Simulation summary

According to DFT-r2SCAN, B4 Sc1 Y1 [P6/mmm] has an E_form of -0.75 eV atom⁻¹.
According to r2SCAN shifted to the HSE06 gap, Ag1 Ca1 Cu1 F6 [P-31c] has a computed absorption threshold measured from the band-gap energy of 0.00 eV, a photon energy at which the direct absorption coefficient reaches 10 μm⁻¹ of 1.53 eV and a coefficient of direct absorption for 589 nm light of 51 per μm.
According to DFT-r2SCAN, Y2Co2Ga [Immm] has a free-carrier plasma frequency of 3.28 eV, a r.m.s. Fermi speed of 4.74 ×10⁵ m/s, an electrical resistivity times electron MFP of 23.3 ×10⁻¹⁶ Ω m², a minimum unscreened plasma frequency of 2.59 eV, a maximum Drude plasma frequency of 4.32 eV and a product of resistivity and electron mean free path along the most favourable axis of 13.6 ×10⁻¹⁶ Ω m².
According to DFT-r2SCAN, Ag1 Au14 Sn1 [P4/mmm] has an average net Bader charge per Ag atom of 0.30 e, an average net Bader charge per Au atom of -0.09 e and an average net Bader charge per Sn atom of 0.90 e.
At the r2SCAN+rVV10 level, C11H8CdClN3S [P-1] shows an effective electron mass at 21° to the a direction of 3.7 m₀ and an electron effective mass at 6° from the b axis of 11 m₀.
According to r2SCAN+rVV10, Cs2SrCdSb2 [Pmc21] has an E_form of -0.77 eV atom⁻¹.
According to DFT-r2SCAN, Au3 La2 [R-3m] has a mean atomic volume of 26.8 Å3/atom.
At the r2SCAN+rVV10 level, As2 Ba1 Ca1 Mg1 [Cmc2_1] shows an electron DOS effective mass of 0.47 m₀, a conduction band effective density of states N_c at 300 K of 8.1e+18 per cm³, an energy separation between the two lowest conduction bands of 1.25 eV, an effective mass of holes of 0.45 m₀, a density of states effective mass of holes of 0.58 m₀ and a N_v at 300 K of 1.1e+19 per cm³.